Crystal  Space group  Case  Method  Remark  Result
Al1 Ti1  P4/mmm  C bound to the Ti vacancy, carbon with 2 Al and 3 Ti in its coordination shell  r2SCAN  not checked against measurements; run without spin, though r2SCAN would give the crystal moments; a site further from the vacancy may bind it more  binding energy of interstitial C to the vacancy (positive if they attract, without zero-point energy) -0.38 eV; binding energy of interstitial C to the vacancy (positive if they attract, with zero-point energy) -0.37 eV
pristine m-HfO<sub>2</sub>(-111)  -  ordered monolayer of the amine C6H7N (R-NH2 → RNH2*, R = phenyl), packing density 4.58 molecules/nm², 2 per supercell  optB88-vdW on rev-vdW-DF2 geometries  not checked against measurements; protons moved, so the layer isn't quite the equation's product  reaction energy per molecule (from the uncoated surface and the gas, negative if favourable) -1.40 eV
Co(CH<sub>2</sub>CHCH<sub>2</sub>)(CO)<sub>2</sub> adsorbed on the CO-precovered (3.8 nm⁻²), Co/Si-terminated CoSi(100) surface  -  simulation cell of 1.56 nm² in the surface plane  r2SCAN+rVV10//rev-vdW-DF2  the same calculation in rev-vdW-DF2 missed its lab check on clean surfaces; the energy of spin polarization is rev-vdW-DF2's; an adsorbed state may be short-lived; the slab's lower magnetic state isn't used  formation energy (against Co(s), CH4(g), H2O(g) and H2(g)) 5.16 eV
reaction of adsorbed Mo(CH<sub>2</sub>CHCH<sub>2</sub>) with adsorbed O to give adsorbed Mo and adsorbed CH<sub>2</sub>CH(CH<sub>2</sub>)O on the (111) surface of molybdenum  -  -  rev-vdW-DF2  this method missed its lab check; the saddle has no imaginary mode on a rigid slab; the saddle is only one stage's, and another may be higher; DFT didn't follow the whole path  activation barrier from the separately adsorbed reactants 2.12 eV
the reaction CF3C(O)O* → CF2C(O)O* + F* on Cu(111)  -  -  RPBE//rev-vdW-DF2  -  activation barrier from the adsorbed reactant 1.67 eV
gas-phase dissociation GaMeCl⁺ → GaMe⁺ + Cl  -  -  ωB97M-V//ωB97X-D3(BJ)  not checked against measurements  dissociation energy at 0 K 3.75 eV
wurtzite GaN with In on 16.7% of the cation sites  -  (0001) film at 0% biaxial strain, one quasi-random Ga40In8N48 cell, single domain  r2SCAN  the same calculation in r2SCAN+rVV10 missed its lab check  piezoelectric constant d33,f of a clamped film (along its normal) 2.32 pm/V
gas-phase dissociative electron attachment e⁻ + AlMe(CF3) → AlMe + CF3⁻  -  -  B2GP-PLYP-D3(BJ)//ωB97X-D3(BJ)  not checked against measurements  thermochemical threshold energy at 0 K 0.19 eV
fcc Ir  Fm-3m  Sb<sub>Ir</sub>  r2SCAN  the same calculation in PBEsol missed its lab check  isotropic principal value of the elastic dipole (positive if it expands the crystal) 11.8 eV
Ru replacing Ni at a (110) twin boundary in NiSi (MnP-type)  -  solute coverage 1.47 atoms/nm²  r2SCAN  not checked against measurements  segregation energy from the same sort of site in bulk NiSi (negative if bound) (most stable site) -0.13 eV
clean alpha-phase Al<sub>2</sub>O<sub>3</sub>(1-102) substrate after HfCl<sub>4</sub> adsorption  -  not dissociated, surface concentration 0.82E14 cm-2  RPBE-D3//r2SCAN+rVV10  not checked against measurements  adsorption energy (negative if bound) -2.97 eV
hydroxylated α-cristobalite SiO<sub>2</sub>(101) surface with a single-silanol density of 4.9 OH/nm²  -  etch step (*NH)2(*O)SiF + CH3F(g) → (*NH)(*O)SiF2 + *NH(CH3) (CH3F breaking the Si-N back bond; NH in place of two of the site's O neighbours), lateral cell area of 1.63 nm²  r2SCAN+rVV10  this method missed its lab check on barriers; a lower path may exist  activation barrier (from the adsorbed state) 3.00 eV; transition-state energy (relative to the separated reactants) 2.51 eV; reverse barrier (from an intermediate) 2.71 eV
CH<sub>3</sub>C(O)<sub>2</sub>CC(CH)O* dissociation into CH<sub>3</sub>C(O)O* and CHC(C)O* on Ru(10-15)  -  -  harmonic transition-state theory on RPBE//rev-vdW-DF2  -  log10 of the forward rate constant in s⁻¹ (200 °C) 6.8; log10 of the forward rate constant in s⁻¹ (300 °C) 8.0; log10 of the forward rate constant in s⁻¹ (400 °C) 8.9; log10 of the backward rate constant in s⁻¹ (300 °C, per site at unit coverages) -8.4
gaseous TaCl5(C2H4)  -  name: pentachloro(ethylene)tantalum  ωB97M-V//ωB97X-D3(BJ)  -  change in the cation's energy on relaxing from the neutral's geometry (the cation is rearranged) -1.33 eV; change in the anion's energy on relaxing from the neutral's geometry -0.49 eV
Al2 Cu1  I4/mcm  I bound to the Al vacancy, I neighboring 4 Cu and 11 Al, vacancy creation included, reference states: I2(g) for added I, elemental aluminum for removed Al  PBEsol on rescaled r2SCAN geometries  not checked against measurements  solution energy (without zero-point energy) 2.02 eV; solution energy (with zero-point energy from r2SCAN) 2.04 eV
stack of α-In2Se3-type In2S3 (fourfold side down), α-In2Se3-type In2S3 (fourfold side up) and α-In2Se3-type In2S3 (fourfold side down) (bottom to top) in AbBcA BaCcB CaAbC stacking  -  bottom-up stacking notation, uppercase anions  HSE06 on r2SCAN+rVV10 geometries  not checked against measurements  share of the conduction band minimum on layer 2 from the bottom 45 %; share of the conduction band minimum on layer 3 from the bottom 47 %
bixbyite In<sub>2</sub>O<sub>3</sub>  -  (F<sub>O</sub>–F<sub>i</sub>) defect complex, ground-state configuration in each charge state  r2SCAN  not checked against measurements  relaxation volume (charge 0) 7.1 Å³; slope of the formation energy with tensile biaxial strain in the (001) plane (charge 0, minimum over orientations) -100 meV/%; slope of the formation energy with tensile biaxial strain in the (001) plane (charge 0, maximum over orientations) -60 meV/%; slope of the formation energy with tensile strain under uniaxial stress along [110] (charge 0, minimum over orientations) -58 meV/%; slope of the formation energy with tensile strain under uniaxial stress along [110] (charge 0, maximum over orientations) 4 meV/%
Bi-doped tetragonal (P42/nmc) ZrO<sub>2</sub> with Bi on 6.25% of cation sites and compensating vacancies on 1.56% of O sites  -  fully relaxed, single Zr<sub>30</sub>Bi<sub>2</sub>O<sub>63</sub> SQS  r2SCAN+rVV10  -  mean Born effective charge of Bi 4.58 e; mean Born effective charge of Zr 5.46 e; mean Born effective charge of O -2.74 e
Al1 Ni1  Pm-3m  W<sub>Ni</sub>  PBEsol on r2SCAN geometries  not checked against measurements  solution energy (against bulk W and bulk Ni) 2.69 eV
a-InGaZnO<sub>4</sub> at a low density of 4.75 g/cm³  -  In atom (bonded to 5 O; 3.48 Å from the defect) at an O vacancy holding two H (charge 0; as two H on metals; the missing O was bonded to 1 In and 3 Zn; nearest metals Zn at 1.9 Å, In at 2.0 Å, Zn at 2.1 Å, Zn at 2.9 Å and Zn at 3.1 Å)  HSE06 on r2SCAN geometries  such values missed their lab check, which had only other elements; a learned potential made the glass  quadrupole coupling C_Q of ¹¹⁵In 257 MHz
pseudomorphic Al<sub>0.25</sub>Ga<sub>0.75</sub>N/GaN(0001)  -  N atom (bonded to 1 Al at 1.90 Å and 3 Ga at 1.95 Å; 0.9 Å into the GaN from the interface at the N face (000-1) of GaN) in a stack  r2SCAN ΔSCF on HSE06 geometries  atoms' shifts narrowly missed their lab check; one small model of the interface; the alloy is an ordered stand-in  core-level N 1s binding-energy shift (relative to the mean line inside the GaN) -0.11 eV
wurtzite CdS  P6<sub>3</sub>mc  Li<sub>Cd</sub>  r2SCAN+rVV10 with HSE06 band edges  this method missed its lab check  transition level above valence band (+1/-1) 0.23 eV; transition level below conduction band (+1/-1) 2.00 eV
the gas-phase dissociative ionization e⁻ + Al(SiH3) → Al⁺ + SiH3 + 2 e⁻  -  -  B2GP-PLYP-D3(BJ)//ωB97X-D3(BJ)  not checked against measurements  thermochemical threshold energy at 0 K 8.26 eV
Nb7 P4  C2/m  r²SCAN geometry, b < c < a setting  PBEsol + Boltzmann transport with a constant mean free path  the same calculation in r2SCAN missed its lab check  apparent carrier density from the size of the mean Hall coefficient at 295 K 2.12 ×10²² cm⁻³; Hall mobility at 295 K per nm of mean free path 1.37 cm²/(V s)
lone Ru adatom on the Sb-alloyed W(110) surface, with Sb in 25% of top-layer sites  -  -  r2SCAN+rVV10  not checked against measurements; the adatom is metastable, as it's lower once it enters or rearranges the surface; the adatom is partly embedded, or the surface buckles under it; the added element's arrangement is assumed  hopping diffusion barrier in the easiest direction 1.355 eV; hopping diffusion barrier in the second easiest direction 1.380 eV; barrier for exchange with a surface atom 0.138 eV
rutile SnO2  P42/mnm  Si on Sn's site, neutral  HSE06  -  distance from Si to O (the 4 nearest O) 1.85 Å; stretching force constant between Si and O (the 4 nearest O) 1.5 eV/Å²; distance from Si to O (the 5th to 6th nearest O) 1.88 Å; stretching force constant between Si and O (the 5th to 6th nearest O) -0.5 eV/Å²
1H-MoSe<sub>2</sub> monolayer, free-standing, with one top-side Se point vacancy and one Al atom  -  -  r2SCAN+rVV10  not checked against measurements; assumes that the spin changes freely  barrier to pass through the sheet from where it lands (from above) 2.89 eV; barrier to pass through the sheet from where it lands (from below) 1.83 eV
gas-phase ion-pair formation e⁻ + GeH2(NCMe) → GeH(NCMe)⁺ + H⁻ + e⁻  -  NCMe: acetonitrile  B2GP-PLYP-D3(BJ)//ωB97X-D3(BJ)  not checked against measurements  thermochemical threshold energy at 0 K 8.41 eV
amorphous 2:1:2 indium-gallium-zinc oxide  -  In atom (bonded to 5 O; 2.51 Å from the defect) at an O vacancy holding two H (charge +2; as one H on metal and a hydroxyl; the missing O was bonded to 2 In and 2 Zn; nearest metals In at 2.2 Å, In at 2.6 Å, Zn at 2.7 Å, Zn at 3.0 Å and In at 3.8 Å)  r2SCAN  such values missed their lab check, which had only other elements; a learned potential made the glass; the structure isn't a minimum in HSE06  quadrupole coupling C_Q of ¹¹⁵In 206 MHz; field-gradient asymmetry η 0.71
Pt adatom defect on a suspended 1T-PtSe<sub>2</sub> monolayer  -  -  dielectric-dependent range-separated hybrid r2SCAN  -  most stable charge with Fermi level in mid gap 0.00 e; highest stable charge 1 e; lowest stable charge -1 e
amorphous InZnO_x (In/Zn = 1/5)  -  H atom (neighbours In at 1.80 Å (which has 4 O), In at 1.90 Å (5 O); nearest O at 2.52 and 2.71 Å) at an O vacancy holding two H (charge 0; as two H on metals; the missing O was bonded to 3 In; nearest metals In at 2.0 Å, In at 2.3 Å, In at 2.8 Å, Zn at 3.5 Å and Zn at 3.6 Å)  LAK on r2SCAN geometries  such values missed their lab check, which had only other elements; a learned potential made the glass  quadrupole coupling C_Q of ²H 0.088 MHz; field-gradient asymmetry η 0.05
3C-SiC (F-43m) with N on 3.12% of the Si sites (1.5×10²¹ cm⁻³)  -  periodic array of neutral dopants, at the undoped r2SCAN lattice, site symmetry 3m, no spin-orbit coupling  r2SCAN  not checked against measurements  shift of the conduction band edge on doping (aligned at the host's cores) 0.122 eV; spectral weight kept by the conduction band edge 89 %; share of the conduction band edge on N 2.2 %; spin splitting of the conduction band edge (minority minus majority) -0.042 eV